With HSE06 on r²SCAN geometries, we obtain for an In atom (bonded to 6 O; 3.80 Å from the defect) at interstitial H (charge +1; as a hydroxyl; nearest metals Ga at 2.4 Å, In at 2.6 Å, Zn at 2.6 Å, Ga at 2.8 Å and In at 3.1 Å) in amorphous In-Ga-Zn oxide (In:Ga:Zn = 3:2:1) (remark: such values missed their lab check, which had only other elements; a learned potential made the glass) a quadrupole coupling C_Q of ¹¹⁵In of -271 MHz.
Calculations on an In atom (bonded to 6 O; 3.43 Å from the defect) at an O vacancy holding two H (charge 0; as two H on metals; the missing O was bonded to 3 Ga; nearest metals Ga at 1.6 Å, Ga at 2.1 Å, Ga at 2.8 Å, Ga at 2.9 Å and Zn at 3.3 Å) in InGaZnO$_4$ (amorphous, quench rate = 3 K/ps) with HSE06 on r²SCAN geometries (remark: such values missed their lab check, which had only other elements; a learned potential made the glass; includes a lasting rearrangement of the glass) yield a quadrupole coupling C_Q of ¹¹⁵In of -167 MHz.
Calculations on an In atom (bonded to 5 O; 3.43 Å from the defect) at an O vacancy (charge 0; the missing O was bonded to 1 In and 2 Zn; nearest metals In at 1.8 Å, Zn at 1.8 Å, Zn at 2.2 Å, Zn at 2.8 Å and In at 3.4 Å) in amorphous multicomponent oxide with In, Ga and Zn cations in a mole ratio of 1:1:2 with HSE06 on r²SCAN geometries (remark: such values missed their lab check, which had only other elements; a learned potential made the glass) yield a quadrupole coupling C_Q of ¹¹⁵In of 355 MHz.
Calculations on an In atom (bonded to 5 O at 2.04 to 2.26 Å) in amorphous multicomponent oxide with In, Ga and Zn cations in a mole ratio of 4:1:1 (sample 1, generated by quenching, no defect introduced) with LAK on r²SCAN geometries (remark: such values missed their lab check, which had only other elements; a learned potential made the glass) yield a quadrupole coupling C_Q of ¹¹⁵In of 224 MHz.
With HSE06 on r²SCAN geometries, we obtain for an In atom (bonded to 6 O; to 5 O without the defect; 1.86 Å from the defect) at an O vacancy (charge +2; the missing O was bonded to 3 In and 1 Zn; nearest metals Zn at 1.9 Å, In at 1.9 Å, In at 2.6 Å, In at 2.9 Å and In at 3.0 Å) in amorphous multicomponent oxide with In, Ga and Zn cations in a mole ratio of 3:1:2 (remark: such values missed their lab check, which had only other elements; a learned potential made the glass) a quadrupole coupling C_Q of ¹¹⁵In of 191 MHz.
Calculations on an In atom (neighbours O at 2.10, 2.21, 2.22, 2.22 and 2.33 Å; H at 1.88 Å; nearest metal Ga at 3.04 Å; 1.88 Å from the defect) at an O vacancy holding two H (charge 0; as two H on metals; the missing O was bonded to 3 In and 1 Ga; nearest metals Ga at 1.9 Å, In at 2.2 Å, In at 2.3 Å, In at 2.5 Å and In at 3.4 Å) in amorphous ternary oxide containing indium and gallium in a mole ratio of 2 to 1 with LAK on r²SCAN geometries (remark: such values missed their lab check, which had only other elements; a learned potential made the glass) yield a quadrupole coupling C_Q of ¹¹⁵In of -111 MHz and a field-gradient asymmetry η of 0.61.
With HSE06 on r²SCAN geometries, we obtain for an In atom (bonded to 5 O; 3.41 Å from the defect) at interstitial H (charge +1; as a hydroxyl; nearest metals In at 2.4 Å, In at 2.8 Å, Zn at 2.8 Å, In at 2.8 Å and In at 2.9 Å) in amorphous multicomponent oxide with In, Ga and Zn cations in a mole ratio of 3:1:1 (remark: such values missed their lab check, which had only other elements; a learned potential made the glass) a quadrupole coupling C_Q of ¹¹⁵In of -87 MHz.
Calculations on an In atom (bonded to 5 O and 1 H; to 6 O without the defect; 2.03 Å from the defect) at interstitial H (charge -1; as H on metal; nearest metals In at 1.9 Å, In at 2.0 Å, In at 2.7 Å, In at 2.9 Å and In at 3.4 Å) in amorphous ternary oxide containing indium and zinc in a mole ratio of 5 to 1 with HSE06 on r²SCAN geometries (remark: such values missed their lab check, which had only other elements; a learned potential made the glass; usually not the lowest form at this charge; includes a lasting rearrangement of the glass) yield a quadrupole coupling C_Q of ¹¹⁵In of -174 MHz.
With HSE06 on r²SCAN geometries, we obtain for an In atom (bonded to 6 O at 2.11 to 2.39 Å) in amorphous In-Ga-Zn oxide (In:Ga:Zn = 2:1:1) (defect-free, quenched sample 4) (remark: such values missed their lab check, which had only other elements; a learned potential made the glass; the sign means little, as η is near 1) a quadrupole coupling C_Q of ¹¹⁵In of -173 MHz.
Calculations on an In atom (bonded to 6 O; 3.55 Å from the defect) at interstitial H (charge +1; as a hydroxyl; nearest metals In at 2.7 Å, In at 2.8 Å, In at 2.8 Å, Ga at 3.0 Å and In at 3.2 Å) in amorphous In-Ga oxide (In:Ga = 3:1) with HSE06 on r²SCAN geometries (remark: such values missed their lab check, which had only other elements; a learned potential made the glass; includes a lasting rearrangement of the glass) yield a quadrupole coupling C_Q of ¹¹⁵In of -146 MHz.
Calculations on an In atom (bonded to 4 O; to 6 O without the defect; 2.77 Å from the defect) at an O vacancy (charge +2; the missing O was bonded to 3 In and 1 Zn; nearest metals Zn at 2.1 Å, In at 2.5 Å, In at 2.8 Å, In at 2.9 Å and Zn at 3.2 Å) in amorphous multicomponent oxide with In, Ga and Zn cations in a mole ratio of 5:1:3 with r²SCAN (remark: such values missed their lab check, which had only other elements; a learned potential made the glass; includes a lasting rearrangement of the glass) yield a quadrupole coupling C_Q of ¹¹⁵In of -293 MHz and a field-gradient asymmetry η of 0.25.
With r²SCAN, we obtain for an In atom (bonded to 5 O; 3.88 Å from the defect) at interstitial H (charge +1; as a hydroxyl; nearest metals In at 2.6 Å, In at 2.8 Å, In at 2.9 Å, In at 3.0 Å and Ga at 3.1 Å) in amorphous multicomponent oxide with In, Ga and Zn cations in a mole ratio of 2:2:1 (remark: such values missed their lab check, which had only other elements; a learned potential made the glass) a quadrupole coupling C_Q of ¹¹⁵In of -204 MHz and a field-gradient asymmetry η of 0.80.
Calculations on an In atom (bonded to 5 O; 3.91 Å from the defect) at interstitial H (charge -1; as H on metal; nearest metals In at 1.8 Å, Ga at 2.3 Å, Ga at 2.7 Å, Zn at 2.8 Å and Zn at 3.0 Å) in amorphous multicomponent oxide with In, Ga and Zn cations in a mole ratio of 4:2:3 with r²SCAN (remark: such values missed their lab check, which had only other elements; a learned potential made the glass; usually not the lowest form at this charge) yield a quadrupole coupling C_Q of ¹¹⁵In of -130 MHz and a field-gradient asymmetry η of 0.78.
With r²SCAN, we obtain for an In atom (bonded to 5 O; to 6 O without the defect; 2.22 Å from the defect) at an O vacancy (charge +2; the missing O was bonded to 1 In, 1 Ga and 1 Zn; nearest metals In at 2.2 Å, Zn at 2.3 Å, Ga at 2.8 Å, Zn at 3.1 Å and Zn at 3.4 Å) in amorphous multicomponent oxide with In, Ga and Zn cations in a mole ratio of 1:1:4 (remark: such values missed their lab check, which had only other elements; a learned potential made the glass) a quadrupole coupling C_Q of ¹¹⁵In of 309 MHz and a field-gradient asymmetry η of 0.29.
With HSE06 on r²SCAN geometries, we obtain for an In atom (bonded to 6 O at 2.06 to 2.52 Å) in amorphous In2O3 (defect-free, quenched sample 4) (remark: such values missed their lab check, which had only other elements; a learned potential made the glass) a quadrupole coupling C_Q of ¹¹⁵In of -205 MHz.
With LAK on r²SCAN geometries, we obtain for an In atom (bonded to 6 O; 3.37 Å from the defect) at interstitial H (charge +1; as a hydroxyl; nearest metals Ga at 2.4 Å, Ga at 2.7 Å, In at 2.7 Å, Zn at 2.8 Å and Ga at 2.9 Å) in amorphous multicomponent oxide with In, Ga and Zn cations in a mole ratio of 2:3:1 (remark: such values missed their lab check, which had only other elements; a learned potential made the glass) a quadrupole coupling C_Q of ¹¹⁵In of 108 MHz.
With LAK on r²SCAN geometries, we obtain for an In atom (bonded to 5 O; 3.46 Å from the defect) at interstitial H (charge +1; as a hydroxyl; nearest metals Zn at 2.7 Å, In at 2.7 Å, In at 2.9 Å, Zn at 3.0 Å and In at 3.2 Å) in amorphous ternary oxide containing indium and zinc in a mole ratio of 2 to 1 (remark: such values missed their lab check, which had only other elements; a learned potential made the glass) a quadrupole coupling C_Q of ¹¹⁵In of 218 MHz.
Calculations on an In atom (bonded to 6 O at 2.12 to 2.33 Å) in amorphous multicomponent oxide with In, Ga and Zn cations in a mole ratio of 10:1:1 (sample 3, generated by quenching, no defect introduced) with r²SCAN with semicore states (remark: such values missed their lab check, which had only other elements; a learned potential made the glass) yield a quadrupole coupling C_Q of ¹¹⁵In of 177 MHz.
With r²SCAN with semicore states, we obtain for an In atom (bonded to 5 O at 2.06 to 2.21 Å) in amorphous ternary oxide containing indium and zinc in a mole ratio of 1 to 1 (sample 4, generated by quenching, no defect introduced) (remark: such values missed their lab check, which had only other elements; a learned potential made the glass) a quadrupole coupling C_Q of ¹¹⁵In of 221 MHz.
With LAK on r²SCAN geometries, we obtain for an In atom (with a share of the trapped electrons; neighbours O at 2.14, 2.17, 2.23 and 2.61 Å; nearest metal Zn at 2.66 Å; 2.4 Å from the defect) at interstitial H (charge -1; as a hydroxyl; nearest metals Ga at 2.3 Å, In at 2.4 Å, Ga at 2.6 Å, Zn at 2.6 Å and In at 2.6 Å) in amorphous multicomponent oxide with In, Ga and Zn cations in a mole ratio of 1:2:1 (remark: such values missed their lab check, which had only other elements; a learned potential made the glass; metals trap two of the electrons, and in HSE06 such forms are almost never as stable as charge +1; includes a lasting rearrangement of the glass) a quadrupole coupling C_Q of ¹¹⁵In of -381 MHz and a field-gradient asymmetry η of 0.35.
With r²SCAN, we obtain for an In atom (bonded to 5 O; to 6 O without the defect; 2.93 Å from the defect) at an O vacancy (charge 0; the missing O was bonded to 4 In; nearest metals In at 1.7 Å, In at 1.8 Å, In at 2.5 Å, Zn at 2.9 Å and In at 2.9 Å) in amorphous ternary oxide containing indium and zinc in a mole ratio of 1 to 2 (remark: such values missed their lab check, which had only other elements; a learned potential made the glass; includes a lasting rearrangement of the glass) a quadrupole coupling C_Q of ¹¹⁵In of 207 MHz and a field-gradient asymmetry η of 0.41.
With r²SCAN, we obtain for an In atom (bonded to 6 O; 2.57 Å from the defect) at interstitial H (charge -1; as a hydroxyl; nearest metals Ga at 2.5 Å, In at 2.6 Å, In at 2.8 Å, In at 2.9 Å and In at 3.0 Å) in amorphous ternary oxide containing indium and gallium in a mole ratio of 1 to 1 (remark: such values missed their lab check, which had only other elements; a learned potential made the glass; metals trap two of the electrons, and in HSE06 such forms are almost never as stable as charge +1; includes a lasting rearrangement of the glass) a quadrupole coupling C_Q of ¹¹⁵In of -255 MHz and a field-gradient asymmetry η of 0.27.
With HSE06 on r²SCAN geometries, we obtain for an In atom (bonded to 6 O; 2.97 Å from the defect) at interstitial H (charge -1; as H on metal; nearest metals In at 1.8 Å, In at 2.0 Å, In at 3.0 Å, Ga at 3.0 Å and Zn at 3.2 Å) in amorphous multicomponent oxide with In, Ga and Zn cations in a mole ratio of 2:1:2 (remark: such values missed their lab check, which had only other elements; a learned potential made the glass; usually not the lowest form at this charge) a quadrupole coupling C_Q of ¹¹⁵In of 214 MHz.